Calculated properties

optPBE-vdW predicts that FeHf2Re3 (space group R-3m) has a net spin moment of 0.4 μB per atom.